DFT results

vdW-DF3-opt1 predicts that a Zr-for-La substitution in LaRuPdSi2 (space group No. 119) (1 in every 9 substituted) has a substitution energy of 0.75 eV.